Calculations on an O atom (bonded to 1 Ga and 2 Zn; 3.45 Å from the defect) at interstitial H (charge +1; as a hydroxyl; nearest metals Ga at 2.4 Å, Zn at 2.6 Å, Ga at 3.2 Å, Zn at 3.4 Å and Zn at 3.6 Å) in amorphous Ga-Zn mixed oxide with a molar Ga-to-Zn ratio of 1:1 with LAK on r²SCAN geometries (remark: such values missed their lab check; a learned potential made the glass; includes a lasting rearrangement of the glass) yield a C_Q(¹⁷O) of 4.00 MHz.
Calculations on an O atom (bonded to 2 In and 1 Ga; 3.35 Å from the defect) at an O vacancy holding one H (charge +1; as H on metal; the missing O was bonded to 1 In and 2 Ga; nearest metals Ga at 1.7 Å, Ga at 2.1 Å, In at 2.5 Å, Ga at 3.0 Å and Zn at 3.6 Å) in amorphous multicomponent oxide with In, Ga and Zn cations in a mole ratio of 3:2:1 with HSE06 on r²SCAN geometries (remark: such values missed their lab check; a learned potential made the glass) yield a C_Q(¹⁷O) of 5.98 MHz.
Calculations on an O atom (neighbours Ga at 1.93 Å (which has 4 O), In at 2.08 Å (5 O), In at 2.23 Å (6 O); 1.95 Å from the defect) at an O vacancy (charge +2; the missing O was bonded to 3 In and 1 Zn; nearest metals In at 2.1 Å, In at 2.4 Å, In at 2.7 Å, Zn at 2.8 Å and Zn at 3.4 Å) in amorphous multicomponent oxide with In, Ga and Zn cations in a mole ratio of 2:1:3 with r²SCAN (remark: such values missed their lab check; a learned potential made the glass; includes a lasting rearrangement of the glass) yield a C_Q(¹⁷O) of 5.14 MHz and an asymmetry ηQ of the quadrupole coupling tensor of 0.82.
With LAK on r²SCAN geometries, we obtain for an O atom (bonded to 1 In, 2 Ga and 1 Zn at 1.92 to 2.28 Å) in amorphous multicomponent oxide with In, Ga and Zn cations in a mole ratio of 2:3:1 (pristine, quenched model 6) (remark: such values missed their lab check; a learned potential made the glass) a C_Q(¹⁷O) of 2.61 MHz.
Calculations on an O atom (bonded to 3 Ga at 1.81 to 1.93 Å) in amorphous In-Ga mixed oxide with a molar In-to-Ga ratio of 1:5 (pristine, quenched model 4) with r²SCAN with semicore states (remark: such values missed their lab check; a learned potential made the glass) yield a C_Q(¹⁷O) of 4.27 MHz.
With LAK on r²SCAN geometries, we obtain for an O atom (bonded to 2 In and 1 Ga; 3.70 Å from the defect) at interstitial H (charge +1; as a hydroxyl; nearest metals Ga at 2.4 Å, In at 2.6 Å, Ga at 2.7 Å, In at 2.7 Å and Ga at 2.8 Å) in amorphous In-Ga mixed oxide with a molar In-to-Ga ratio of 2:1 (remark: such values missed their lab check; a learned potential made the glass) a C_Q(¹⁷O) of 5.55 MHz.